With HSE, we obtain for a (10-11) slab of trigonal Ca2BaP2 (P-3m1, trigonal) (7.2 Å film) a theoretical band gap of 2.30 eV.
With HSE12+SOC, we obtain for a (100) thin film of AlAgO2 (about 11 Å thick, with Na for the outermost Ag) a theoretical band gap of 2.68 eV.